Calculated properties

* the gas-phase protolysis NbBr5 + (CH3)3CNH2 → Nb((CH3)3CNH)Br4 + HBr: ωB97X-D3(BJ) distance between the newly bonded Nb and N atoms in the first product 1.88 Å, MBO of the newly formed Nb–N bond in product 1 1.35, Nb Hirshfeld charge (first product) 0.68 e, length of the newly formed H–Br bond in the second product 1.42 Å, Mayer bond index for the H-Br bond formed in the second product 0.99
* interstitial H near the interface of pseudomorphic In0.5Ga0.5As on InP(001), 7.0 Å into the InP from interface 1, bonded to 1 P at charge +1, bonded to 1 In at charge -1: TASK (remark: one site in one model; shallow levels aren't counted; its depth differs with its charge) thermodynamically stable charge state for E<sub>F</sub> at the In<sub>0.5</sub>Ga<sub>0.5</sub>As valence band maximum 1 e, most stable defect charge when the Fermi energy is at the bottom of the In<sub>0.5</sub>Ga<sub>0.5</sub>As conduction band -1 e
* rutile stannic oxide, substitutional Ca impurity at the Sn site, charge 0, spin 1, about C2v symmetry, nucleus: Sn with 6 O at 2.00 to 2.13 Å, 2.13 Å from the atom with the most spin, mean of 2 alike: r²SCAN on HSE06 geometries (remark: the isotropic part lacks core polarization) isotropic ¹¹⁹Sn hyperfine coupling constant A<sub>iso</sub> 80.4 MHz, anisotropic ¹¹⁹Sn hyperfine coupling constant b (A∥ = a + 2b) 2.47 MHz
* a free-standing (-111) film of 6 cation layers cut from monoclinic (P21/c) Hf0.5Zr0.5O2, Hf and Zr in alternate planes, with 2 H2O taken up on each face, doped with 1 Ti for Hf per 44 Å² cell, dopants in the outermost cation layer at the face with the higher vacuum level before doping: one-shot HSE06 on r²SCAN+rVV10 orbitals and geometries (remark: not checked against measurements; sensitive to the arrangement of H; the k-mesh can miss a band edge) ionization energy of the face with the higher pre-doping vacuum level 7.40 eV, ionization potential, face with the lower vacuum level before doping 7.24 eV, χ at the face whose vacuum level was higher before doping 2.29 eV, EA of the face with the lower vacuum level before doping 2.13 eV, calculated E<sub>gap</sub> (counting any surface states) 5.11 eV
* the reaction CH3C(CH3)N* → CH3C(CH2)N* + H* on Al/Cu-terminated η2-CuAl(001) (axes b < c < a): r²SCAN+rVV10//rev-vdW-DF2 (remark: the same calculation in rev-vdW-DF2 missed its lab check) activation barrier relative to the adsorbed reactant 1.23 eV
* F-terminated m-HfO<sub>2</sub>(-111) (18.3 F nm⁻²), reaction Hf(acnac)3* + F* → Hf vacancy + HfF(acnac)3(g) (acnac = 4-iminopent-2-en-2-olate) at a top Hf atom (originally bonded to 6 F; already out on the surface, 6.3 Å from its lattice site), with surface reconstruction, 1.31 nm² surface cell: rev-vdW-DF2//r²SCAN+rVV10 (remark: not checked against measurements; crowded by its periodic images; includes a rearrangement of the surface; the surface has many rebuilt forms, and lower ones may exist; the surface is metastable, as it has a lower form) energy to desorb the etch product 3.14 eV
* amorphous In-Ga oxide (In:Ga = 3:1), Ga atom (bonded to 4 O; 3.34 Å from the defect) at an O vacancy (charge +2; the missing O was bonded to 3 In and 1 Ga; nearest metals In at 2.1 Å, Ga at 2.4 Å, In at 2.5 Å, In at 2.7 Å and Ga at 3.3 Å): HSE06 on r²SCAN geometries (remark: such values missed their lab check; a learned potential made the glass) C_Q(⁷¹Ga) 11.1 MHz
* GaN (10-10) slab with every top Ga bonded to one OH and every top N to one H, plus 4.1 adsorbed HF per nm², 0.99 nm² slab cell: r²SCAN+rVV10 (remark: a rebuilt layer, which a real surface needn't reach) vacuum potential energy step change from the unmodified surface, relative to the deep-slab potential -0.36 eV
* clean (010) face of orthorhombic NiSi (Pnma, shortest axis b), surface Si atom (bonded to 4 Ni and Si, and to S of the adsorbate; 0.1 Å above the adsorbate-free surface's top heavy atom; one of 2 alike) beside intact adsorbed SF4, 0.89 nm⁻² coverage: RPBE ΔSCF on r²SCAN+rVV10 geometries (remark: its lab check passed, but had no case like this; the thin slab distorts; the surface is metastable, as it has a lower form; at best metastable, as a reacted form is lower) Si 2p3/2 core-level binding energy relative to E<sub>F</sub> (calibrated against one experimental peak) 99.30 eV, Si 2p3/2 binding energy shift relative to the substrate peak -0.38 eV
* non-crystalline Ga-Zn oxide of metal composition Ga:Zn = 1:5, O atom (neighbours Ga at 1.85 Å (which has 4 O), Zn at 1.91 Å (4 O), Zn at 1.98 Å (3 O); 2.44 Å from the defect) at an O vacancy (charge 0; the missing O was bonded to 1 Ga and 3 Zn; nearest metals Zn at 1.3 Å, Zn at 1.6 Å, Zn at 1.8 Å, Ga at 2.3 Å and Zn at 3.3 Å): r²SCAN with half a core hole (remark: such values missed their lab check; a learned potential made the glass) shift in the O K-edge absorption threshold with respect to the same atom without the defect -0.51 eV, ΔE<sub>centroid</sub> (O K-edge XAS, relative to the same atom without the defect) -0.01 eV
* gaseous LaH(vinyl)2, name: hydridodivinyllanthanum: binary-encounter-Bethe (BEB) theory on G0W0 levels//ωB97X-D3(BJ) (remark: not checked against measurements) electron-impact total ionization cross section (TICS) at 10 eV 0.880 Å², electron-impact total ionization cross section (TICS) at 12 eV 2.70 Å², electron-impact total ionization cross section (TICS) at 15 eV 5.29 Å², electron-impact total ionization cross section (TICS) at 20 eV 9.20 Å², electron-impact total ionization cross section (TICS) at 30 eV 14.2 Å², electron-impact total ionization cross section (TICS) at 50 eV 17.8 Å²
* Sb on Si's site near the interface of SiO2 on the polar faces of 4H-SiC, 1.3 Å into the 4H-SiC from interface 2, the C face, (000-1), of 4H-SiC against SiO2, at a site bonded to 4 C: TASK (remark: one site in one model; shallow levels aren't counted; includes a wider rearrangement of the stack) thermodynamically stable charge state with E<sub>F</sub> at the 4H-SiC valence band maximum 1 e, stable charge state for E<sub>F</sub> at the 4H-SiC conduction band minimum -1 e
* beta-silicon nitride, Rh at an interstitial site, charge -2, spin 1/2, about C3h symmetry, nucleus: Si with 4 N at 1.77 to 1.85 Å and 1 Rh at 2.47 Å, 2.47 Å from the atom with the most spin, mean of 3 alike: r²SCAN on HSE06 geometries (remark: this charge is never the stable one; the isotropic part lacks core polarization) isotropic hyperfine constant a(²⁹Si) -40.0 MHz, anisotropic part b of the silicon-29 hyperfine interaction (where A∥ = a + 2b) -7.26 MHz
* Si–Ge bond oxidation in Si(OH)F<sub>2</sub>-GeH<sub>3</sub> (SiGe cluster model) by aqueous H<sub>2</sub>O<sub>2</sub>, 3 extra explicit H2O, [etchant] = 1 M, multistep oxidation pathway: r²SCAN-D4/SMD//B3LYP-D4 (remark: this method missed its lab check; the change with temperature is unreliable; ωB97M-V's barriers for Ge and SiGe are far above those from measured etch rates) common logarithm of the transition-state theory (TST) rate per bond per second in 1 molar etchant at 80 °C 6.9
* P substituting for Si at the tetragonal MoSi<sub>2</sub>(110)/N-terminated TiN(111) coincidence interface, 1 solute per 0.71 nm², 4:9 surface unit cell match, twist angle 0.1°, TiN strain 0.9% and 0.6%: DFT (PBEsol) (remark: not checked against measurements; an idealized interface, with no sites tried inside the TiN) energy of the solute at its most stable segregation site minus that on a substitutional site in bulk MoSi<sub>2</sub> -0.49 eV
* reaction SiF* → F* + Si* on Si-terminated tetragonal WSi2(112) precovered with 4.8 Cl per nm², slab cell with a surface area of 1.24 nm²: r²SCAN+rVV10//rev-vdW-DF2 (remark: the same calculation in rev-vdW-DF2 missed its lab check on clean surfaces' barriers; the surface itself rearranges; the layer rearranges into a higher form than its reference, and a lower one may exist) reverse barrier referenced to the products adsorbed separately 1.52 eV